Calculations on a (110) slab of TiN (8.9 Å film) with r²SCAN yield a DOS within ~0.2 eV of EF of 0.363 states/eV per atom.